r2SCAN+rVV10 run on β-Si₃N₄ (101̄0) with surface densities of 4.5 nm⁻² for NH₂ and 4.5 nm⁻² for NH, W atom (bonded to 6 F, and to N of the surface) of intact adsorbed WF6, adsorption density 0.76 nm⁻² (remark: a bond of the surface opens) finished: d_min(W–F) = 1.88 Å, longest W–F bond length = 1.98 Å, tungsten–nitrogen bond distance to the surface = 1.99 Å, height h above the top non-H atom of the adsorbate-free slab = 1.4 Å